Calculated properties

When AgHgI2 (P-1) is calculated with r²SCAN+rVV10, the volume is 34 Å³/atom. When YbCoH$_{3}$ (Pm-3m) is calculated with r²SCAN, the mean electron mass is 2.30 m_e.